{"compound": "In6Te2Se3S", "space_group": "P3m1", "system": "In-site Pb (site 6 of 6), 1 in 18", "method": "rev-vdW-DF2", "remark": "doubtful", "net spin moment of the cell [μB]": 0.232, "largest spin moment on one atom [μB]": 0.034}
{"compound": "MnFe2Co2", "space_group": "Fmmm", "method": "MEAM (force field)", "volume [Å³/atom]": 11.6}
{"compound": "Ba2ZnO2Cl2", "space_group": "C2/m", "system": "Zn-site Cd, 1 in 6", "method": "GW (G0W0 from r2SCAN)", "theoretical widest gap near the Fermi level [eV]": 5.709, "theoretical gap between filled and empty levels [eV]": 5.709}
{"compound": "Y6FeSn2", "space_group": "P-62m", "method": "vdW-DF2", "remark": "doubtful: it includes the strain energy of another functional's geometry", "formation energy [eV/atom]": -0.29}
{"compound": "Sr2CdO3", "space_group": "Immm", "method": "MACE-MPA-0 (machine-learned potential)", "formation energy [eV/atom]": -2.29}
{"compound": "PtSi", "system": "(110) film, about 8 Å thick, with Al for the outermost Si", "method": "r²SCAN", "work function [eV]": 4.45}
{"compound": "Hf2Ti2S5Se3", "space_group": "Pm", "system": "neutral Cu interstitial, 24-atom cell", "method": "rVV10", "density of states within about 0.4 eV of the Fermi level [states/eV per atom]": 0.412}
{"compound": "AlB2-type YB2", "space_group": "P6/mmm", "system": "Y-site Na, 1 in 8", "method": "MACE-MPA-0 (machine-learned potential)", "substitution energy [eV]": 2.93}
{"compound": "MoAl4", "space_group": "I4/m", "system": "(100) surface, 13.1 Å film", "method": "TM", "work function [eV]": 4.60}
{"compound": "Fe7Ir", "space_group": "I4/mmm", "system": "(100) surface, 6.0 Å film", "method": "HSE", "work function [eV]": 4.80}
{"compound": "WReS3Se", "space_group": "Cm", "system": "2D sheet, 1 layer", "method": "HSE06+D3(BJ)", "theoretical band gap [eV]": 0.00}
{"compound": "Pb4SnS3Se2", "space_group": "Imm2", "system": "(010) surface, 11.9 Å film", "method": "HISS+SOC", "remark": "doubtful: it includes the strain energy of another functional's geometry", "surface energy [J/m2]": 0.01}
{"compound": "Co8Si", "space_group": "I4/mmm", "method": "r2SCAN+rVV10", "density of states within about 0.4 eV of the Fermi level [states/eV per atom]": 0.755, "spin polarisation near the Fermi level [%]": -62.01, "largest spin moment on one atom [μB]": 1.853}
{"compound": "SrYAuSe3", "space_group": "P21/m", "method": "r2SCAN+D3(BJ)", "volume [Å³/atom]": 25.5}
{"compound": "La2IrRh3Ga4", "space_group": "C222", "system": "La-site Y, 1 in 6", "method": "rMS-RPBEl", "density of states within about 0.4 eV of the Fermi level [states/eV per atom]": 0.482}
{"compound": "Pt4Pd5In4", "space_group": "P-1", "system": "In-site Sn (site 2 of 2), 1 in 8", "method": "r²SCAN", "density of states within about 0.4 eV of the Fermi level [states/eV per atom]": 0.416}
{"compound": "YRh6Si4", "space_group": "P-6m2", "system": "Pd substituting for Rh (4-fold site), 1 in 18", "method": "HSE", "density of states within about 0.4 eV of the Fermi level [states/eV per atom]": 0.255}
{"compound": "ordered Ga0.5Al0.5P0.5Sb0.5", "space_group": "Cm", "method": "HSE06@PBE", "theoretical band gap [eV]": 0.95}
{"compound": "Sc4PdGa3", "space_group": "P4/mmm", "system": "(110) surface, 11.7 Å film", "method": "GGA-PBEsol", "surface energy [J/m2]": 1.38}
{"compound": "ScZrRuCo", "space_group": "F-43m", "method": "r2SCAN+rVV10", "volume [Å³/atom]": 16.0}
{"compound": "Hf4AlC2Se", "space_group": "P-6m2", "system": "Se-site Te, 1 in 4", "method": "AM05", "remark": "doubtful: it includes the strain energy of another functional's geometry", "substitution energy [eV]": 1.82}
{"compound": "BaPtNiAl5", "space_group": "Imm2", "system": "(100) surface plane, 8.2 Å film", "method": "HSE", "theoretical band gap [eV]": 0.00}
{"compound": "Bi2Ge2O7", "space_group": "C2/m", "method": "HSE", "shortest distance between two atoms [Å]": 1.741}
{"compound": "Ti2IrRhCo2Al2", "space_group": "P-4m2", "system": "neutral antisite Al on the Co sublattice (site 1 of 2), 32-atom cell, from the pure elements", "method": "SOGGA", "remark": "doubtful: it includes the strain energy of another functional's geometry", "formation energy [eV]": 0.68}
{"compound": "NbMnIrAl", "space_group": "F-43m", "system": "(110) surface plane, 8.6 Å film", "method": "HISS", "remark": "doubtful", "theoretical band gap [eV]": 0.40}
{"compound": "ordered Sr0.5Ca0.5Ga2O4", "space_group": "Imm2", "system": "neutral antisite Sr on the Ga sublattice, 28-atom cell", "method": "r²SCAN", "net spin moment of the cell [μB]": 1, "largest spin moment on one atom [μB]": 0.464}
{"compound": "C11b Ti2Pd", "system": "Pd-site Pt, 20% Pt", "method": "PBEsol+SOC", "density of states within about 0.4 eV of the Fermi level [states/eV per atom]": 0.776}
{"compound": "SbSeCl", "system": "Se-site I in a sheet, 1 in 10", "method": "r²SCAN", "remark": "doubtful", "work function [eV]": 4.65}
{"compound": "Hf2PdSi2", "space_group": "Immm", "method": "HSE", "density of states within about 0.4 eV of the Fermi level [states/eV per atom]": 0.407}
{"compound": "Sc6Zn4CdSi", "space_group": "Cmmm", "method": "MACE-MPA-0 (machine-learned potential)", "bulk modulus [GPa]": 64}
{"compound": "HfTiVS4Te2", "space_group": "Cm", "method": "HSE06+D3(BJ)", "largest spin moment on one atom [μB]": 1.793}
{"compound": "In2Sb2S3Te3", "space_group": "R3m", "method": "rVV10", "shear modulus (Hill average) [GPa]": 10.37, "Young's modulus (Hill average) [GPa]": 28.42, "elastic constant C11 [GPa]": 66.46, "elastic constant C12 [GPa]": 39.91, "elastic constant C13 [GPa]": 22.19}